Calculated properties

amorphous Al2O3 with 7.2 OH per nm², surface Al atom (bonded to 5 O, and to N of the adsorbate; 1.9 Å below the adsorbate-free surface's top heavy atom) beside intact adsorbed MeNH2, coverage 0.90 per nm²; r2SCAN ΔSCF on r2SCAN+rVV10 geometries (remark: one small patch, and a learned potential made the glass; the surface is metastable, as it has a lower form; its calibration, in a metal, may not carry over); BE(Al 2p3/2) relative to E_vac of the surface prior to adsorption (single-line experimental calibration) 79.74 eV